DFT results

scalar-relativistic LDA predicts that a single gas-phase pair of neutral Re and Ir atoms (spin-polarized (unrestricted), lowest state found) (remark: unlike r2SCAN's) has a N↑ − N↓ at 0.6 Å separation of 0.00, a N↑ − N↓ at 0.8 Å separation of 4 and a N↑ − N↓ at 2 Å separation of 2.